First-principles data

[r2SCAN] RuFeV₆ in No. 65: stiffness matrix element C11 = 338 GPa, stiffness matrix element C12 = 85.1 GPa, stiffness matrix element C13 = 77.7 GPa, stiffness matrix element C22 = 291 GPa, stiffness matrix element C23 = 162 GPa, stiffness matrix element C33 = 279 GPa